rutile-type WO2 / r2SCAN+D3(BJ) / mean density of states in a window of roughly ±0.4 eV centred on EF: 0.268 states/eV per atom
Ru3Ga (I4/mmm) / DFT (PBEsol) / mean atomic volume: 13.5 Å³ per atom
ScNa3O3 (Pm-3m) / OFR2 (remark: doubtful) / directionally averaged hole effective mass (harmonic mean): 3.470 m_0
GaCa3O (Pm-3m), -0.8% biaxial strain parallel to (001) / HSE06 hybrid DFT / calculated band gap: 0.00 eV
Li2RbF3 (Immm) / PET-MAD-S 1.6 (machine-learned potential) / polycrystalline shear modulus in the Voigt-Reuss-Hill approximation: 21.46 GPa / E_VRH: 56.48 GPa / νH: 0.316 / polycrystalline longitudinal sound velocity: 4.731 km/s / transverse acoustic velocity vT in polycrystalline form: 2.454 km/s / ΘD (elastic): 355.8 K
Pt3Ir6ZrHf2 (C2/m), +1.5% biaxial strain parallel to (001) / PET-OMat-S (machine-learned potential) / mean atomic volume: 16.2 Å³ per atom
OsNbP (F-43m) / MACE-MPA-0 (machine-learned potential) / mean atomic volume: 17.3 Å³ per atom
Ni2AuCu (C2/m) / rev-vdW-DF2 / near-EF spin polarization: -34.90 % / largest atomic spin magnetic moment: 0.358 Bohr magnetons